crystal & space group & system & functional & remark & result \\
\hline
SrBiS$_{2}$F & P4/nmm & S$_\text{F}$ & r2SCAN+rVV10 with HSE06 band edges & further charges may be stable; By its imaginary polar vibration the perfect crystal would distort at 0 K, and these numbers are for the undistorted form & number of unpaired electrons per defect of charge +3 0.00; number of unpaired electrons per defect of charge +2 1; number of unpaired electrons per defect of charge +1 0.00; number of unpaired electrons per defect of charge -1 0.00 \\
LiBeN & P2$_{1}$/c & V$_\text{Li}$ & r2SCAN with HSE06 band edges & further charges may be stable & number of unpaired electrons per defect of charge 0 1; number of unpaired electrons per defect of charge -1 0.00 \\
hexagonal SrAl$_{2}$O$_{4}$ & P6$_{3}$ & O$_\text{i}$ & r2SCAN with HSE06 band edges & further charges may be stable & number of unpaired electrons per defect of charge 0 0.00; number of unpaired electrons per defect of charge -1 1; number of unpaired electrons per defect of charge -2 0.00 \\
ScAlO3 perovskite & Pnma & Al vacancy & r2SCAN with HSE06 band edges & - & number of unpaired electrons per defect of charge +3 0.00; number of unpaired electrons per defect of charge +1 0.00; number of unpaired electrons per defect of charge -2 1; number of unpaired electrons per defect of charge -3 0.00 \\
Sc2WO6 & P42/mnm & W on Sc's site & r2SCAN with HSE06 band edges & further charges may be stable & number of unpaired electrons per defect of charge +3 0.00; number of unpaired electrons per defect of charge 0 1; number of unpaired electrons per defect of charge -1 2 \\
In$_{2}$GeS$_{4}$ & Pnma & N$_\text{S}$, crystallographic site 4c, frac. coords. [0.09, 0.25, 0.45] & r2SCAN with HSE06 band edges & - & number of unpaired electrons per defect of charge +1 0.00; number of unpaired electrons per defect of charge 0 1; number of unpaired electrons per defect of charge -1 0.00 \\
CaSe$_{2}$O$_{5}$ & Pbca & Na$_\text{Ca}$ & r2SCAN with HSE06 band edges & - & number of unpaired electrons per defect of charge +2 1; number of unpaired electrons per defect of charge +1 0.00; number of unpaired electrons per defect of charge 0 1; number of unpaired electrons per defect of charge -1 0.00 \\
3R-GaSe & - & V$_\text{Se}$, Wyckoff position 3a (0, 0, 0.48) & r2SCAN+rVV10 with HSE06 band edges & - & number of unpaired electrons per defect of charge 0 0.00; number of unpaired electrons per defect of charge -1 1; number of unpaired electrons per defect of charge -2 0.00 \\
Sr$_{3}$WN$_{4}$ & Pmn2$_{1}$ & V$_\text{N}$, Wyckoff position 2a (0, 0.82, 0.14) & r2SCAN with HSE06 band edges & further charges may be stable & number of unpaired electrons per defect of charge +1 0.00; number of unpaired electrons per defect of charge 0 1 \\
TlCuThSe$_{3}$ & Cmcm & V$_\text{Se}$, on the 8f position with (x, y, z) = (0, 0.37, 0.57) & r2SCAN+rVV10 with HSE06 band edges & further charges may be stable & number of unpaired electrons per defect of charge +2 0.00; number of unpaired electrons per defect of charge +1 1; number of unpaired electrons per defect of charge 0 0.00 \\
CdInPS & R3m & In vacancy & r2SCAN+rVV10 with HSE06 band edges & further charges may be stable & number of unpaired electrons per defect of charge +3 0.00; number of unpaired electrons per defect of charge +1 0.00; number of unpaired electrons per defect of charge -1 0.00; number of unpaired electrons per defect of charge -2 1; number of unpaired electrons per defect of charge -3 0.00 \\
Ag$_{2}$CdSiTeSe$_{3}$ & Cm & Al$_\text{Si}$ & r2SCAN+rVV10 with HSE06 band edges & - & number of unpaired electrons per defect of charge 0 1; number of unpaired electrons per defect of charge -1 0.00 \\
InSb$_{2}$S$_{4}$Cl & C2/m & V$_\text{Sb}$, Wyck. 4i, x/a = 0.45, y/b = 0, z/c = 0.22 & r2SCAN+rVV10 with HSE06 band edges & - & number of unpaired electrons per defect of charge +3 0.00; number of unpaired electrons per defect of charge +2 1; number of unpaired electrons per defect of charge +1 0.00; number of unpaired electrons per defect of charge -3 0.00 \\
YBO2Se & Cmc21 & Mg on Y's site & r2SCAN with HSE06 band edges & further charges may be stable & number of unpaired electrons per defect of charge 0 1; number of unpaired electrons per defect of charge -1 0.00 \\
Bi$_{2}$O$_{2}$(SeO$_{4}$) & Ccce & V$_\text{Bi}$ & r2SCAN with HSE06 band edges & further charges may be stable & number of unpaired electrons per defect of charge +2 1; number of unpaired electrons per defect of charge +1 2; number of unpaired electrons per defect of charge -3 0.00 \\
La$_{2}$Ag$_{2}$O$_{2}$TeSe & P4mm & Zr$_\text{La}$, 1b site (0.5, 0.5, 0.6) & r2SCAN with HSE06 band edges & - & number of unpaired electrons per defect of charge +1 0.00; number of unpaired electrons per defect of charge 0 1 \\
ilmenite-type ZnSnO$_{3}$ & R$\bar{3}$ & V$_\text{Zn}$ & r2SCAN with HSE06 band edges & - & number of unpaired electrons per defect of charge +4 0.00; number of unpaired electrons per defect of charge +3 1; number of unpaired electrons per defect of charge +2 2; number of unpaired electrons per defect of charge -1 1; number of unpaired electrons per defect of charge -2 0.00 \\
ordered Cd$_{0.25}$Zn$_{0.75}$Se & Amm2 & Cr$_\text{Zn}$, at (0.5, 0.25, 0.25) on a 4e lattice site & r2SCAN+rVV10 with HSE06 band edges & - & number of unpaired electrons per defect of charge +1 3; number of unpaired electrons per defect of charge 0 4; number of unpaired electrons per defect of charge -1 5 \\
MgGa$_{2}$Se$_{2}$S$_{2}$ & R$\bar{3}$m & F$_\text{S}$ & r2SCAN+rVV10 with HSE06 band edges & - & number of unpaired electrons per defect of charge +1 0.00; number of unpaired electrons per defect of charge 0 1; number of unpaired electrons per defect of charge -1 0.00 \\
monoclinic Ba$_{2}$MgSi$_{2}$O$_{7}$ & - & La$_\text{Ba}$ & r2SCAN with HSE06 band edges & further charges may be stable & number of unpaired electrons per defect of charge +1 0.00; number of unpaired electrons per defect of charge 0 1 \\
ZnTa2O6 & Pbcn & W on Ta's site, site 4c at 0 0.44 0.25 & r2SCAN with HSE06 band edges & further charges may be stable & number of unpaired electrons per defect of charge +1 0.00; number of unpaired electrons per defect of charge 0 1 \\
MgZn$_{2}$(AsO$_{4}$)$_{2}$ & P2$_{1}$/c & V$_\text{As}$ & r2SCAN with HSE06 band edges & - & number of unpaired electrons per defect of charge +3 0.00; number of unpaired electrons per defect of charge +2 1; number of unpaired electrons per defect of charge +1 0.00; number of unpaired electrons per defect of charge 0 1; number of unpaired electrons per defect of charge -1 0.00; number of unpaired electrons per defect of charge -2 1 \\
Li4Ta3NbO12 & R3 & N on O's site, site 9b at 0.05 0.34 0.61 & r2SCAN with HSE06 band edges & - & number of unpaired electrons per defect of charge +3 0.00; number of unpaired electrons per defect of charge +2 1; number of unpaired electrons per defect of charge +1 0.00; number of unpaired electrons per defect of charge -1 0.00 \\
ordered In$_{1.75}$Ga$_{0.25}$O$_{3}$ & C2/c & V$_\text{In}$, Wyckoff position 4a (0, 0, 0) & r2SCAN with HSE06 band edges & - & number of unpaired electrons per defect of charge -2 1; number of unpaired electrons per defect of charge -3 0.00 \\
Ba$_{3}$ZnPtO$_{6}$ & R$\bar{3}$c & N$_\text{O}$ & r2SCAN with HSE06 band edges & - & number of unpaired electrons per defect of charge +1 2; number of unpaired electrons per defect of charge 0 1; number of unpaired electrons per defect of charge -1 0.00 \\
ZnRhF$_{5}$ & C2/c & Al$_\text{Zn}$ & r2SCAN with HSE06 band edges & further charges may be stable & number of unpaired electrons per defect of charge +1 0.00; number of unpaired electrons per defect of charge 0 1 \\
Ba$_{3}$AlF$_{9}$ & Pnma & Al$_\text{i}$ & r2SCAN with HSE06 band edges & further charges may be stable & number of unpaired electrons per defect of charge +3 0.00; number of unpaired electrons per defect of charge 0 1; number of unpaired electrons per defect of charge -1 2; number of unpaired electrons per defect of charge -2 1; number of unpaired electrons per defect of charge -3 0.00 \\
RbCdCl$_{3}$ & Pnma & S$_\text{Cl}$, crystallographic site 4c, frac. coords. [0.47, 0.25, 0.1] & r2SCAN+rVV10 with HSE06 band edges & - & number of unpaired electrons per defect of charge +3 0.00; number of unpaired electrons per defect of charge +1 0.00; number of unpaired electrons per defect of charge 0 1; number of unpaired electrons per defect of charge -1 0.00 \\
Nb$_{2}$P$_{4}$O$_{15}$ & P2$_{1}$ & Nb$_\text{i}$ & r2SCAN with HSE06 band edges & - & number of unpaired electrons per defect of charge +5 0.00; number of unpaired electrons per defect of charge +4 1; number of unpaired electrons per defect of charge +3 0.00; number of unpaired electrons per defect of charge +2 1; number of unpaired electrons per defect of charge 0 1 \\
BaS$_{2}$ & C2/c & H$_\text{i}$ & r2SCAN+rVV10 with HSE06 band edges & - & number of unpaired electrons per defect of charge +1 0.00; number of unpaired electrons per defect of charge 0 1; number of unpaired electrons per defect of charge -1 0.00 \\
La$_{2}$Ti$_{2}$SiO$_{9}$ & C2/m & V$_\text{Ti}$, 4g site at (0, 0.24, 0) & r2SCAN with HSE06 band edges & - & number of unpaired electrons per defect of charge -4 0.00 \\
SrMgSbF & P4/nmm & Sb$_\text{F}$ & r2SCAN with HSE06 band edges & - & number of unpaired electrons per defect of charge +2 0.00; number of unpaired electrons per defect of charge +1 1; number of unpaired electrons per defect of charge 0 0.00; number of unpaired electrons per defect of charge -1 1 \\